First-principles data

| Compound | Space group | Theory | V/N [Å3/atom] |
|---|---|---|---|
| BiInSe3 | Pnma | PET-MAD-S 1.6 (machine-learned potential) | 28.2 |
| Cd$_2$HgO$_3$ | R-3m | MACE-MPA-0 (machine-learned potential) | 15.8 |